First-principles data

According to PBEsol, CaHgBr2 [R-3m] has a mean atomic volume of 40.4 Å³/atom.